| crystal | case | functional | remark | lg(A/s⁻¹) for the forward reaction of the adsorbed reactant, T = 250 °C | log10 of the first-order rate constant for reaction of the adsorbed species, in s⁻¹, at 250 °C |
|---|---|---|---|---|---|
| bare Ru(0001) surface | reaction Ru(tmm)(CO)3 → C7H5O3Ru* + H* (by C-H scission; Ru(tmm)(CO)3 = tricarbonyl(trimethylenemethane)ruthenium) at a full inhibitor layer of benzenethiol (bound by PhSH → C6H5* + S* + ½ H2; 1.9 per nm²), 1.57 nm² surface unit cell, gas-phase pressure of 10 Pa | transition-state theory on r2SCAN+rVV10 | not checked against measurements; the inhibitors move aside, over an unknown barrier; with estimated vibrations | 12.5 | -2.3 |
| amorphous Si3N4 surface with 4.3 NH2 nm⁻² and 4.3 NH nm⁻² | reaction EtSH → SEt* + H* (by S-H scission, opening one of the surface's Si-N bonds; EtSH = ethanethiol), 1.16 nm² surface unit cell, gas-phase pressure of 10 Pa | transition-state theory on r2SCAN+rVV10 | this method missed its lab check on sticking probabilities; its edge-sharing tetrahedra may be unusually reactive; one patch of a glass that a learned potential made; the slab has a lower form; with estimated vibrations | 11.8 | 4.6 |